{"compound": "CaLaSi2", "space_group": "Cmcm", "method": "DFT (r2SCAN)", "volume per atom [Å3/atom]": 24.9}